{"compound": "amorphous InGaZnO4 (cooled at 270 K/ps)", "system": "Ga atom (bonded to 4 O; 3.52 Å from the defect) at interstitial H (charge -1; as H on metal; nearest metals In at 1.8 Å, In at 2.8 Å, Zn at 3.1 Å, Ga at 3.1 Å and Zn at 3.3 Å)", "method": "r²SCAN", "remark": "such values missed their lab check; a learned potential made the glass; usually not the lowest form at this charge; the sign means little, as η is near 1", "quadrupole interaction constant C_Q of the ⁷¹Ga nucleus [MHz]": 15.6, "ηQ": 0.97}